{"compound": "Ti5Si3", "space_group": "P63/mcm", "system": "Ga_{Si}, rich limits set by the pure elements or spontaneous vacancies, ignoring other compounds", "method": "optB86b-vdW on r2SCAN geometries", "remark": "not checked against measurements", "Ga impurity formation energy in the Ti-rich limit, referenced to bulk Ga [eV]": -1.20, "Ga impurity formation energy in the Si-rich limit, referenced to bulk Ga [eV]": 0.87}
{"compound": "NiSi2", "space_group": "Fm-3m", "system": "Li_{Ni}", "method": "RPBE on r2SCAN geometries", "remark": "not checked against measurements", "dissolution energy of Li with elemental bulk Li and Ni as reference states [eV]": 2.42}